Simulation summary

| formula | space group | functional | V/N [Å3/atom] |
|---|---|---|---|
| MgRhSb | F-43m | PET-OMat-S (machine-learned potential) | 20.4 |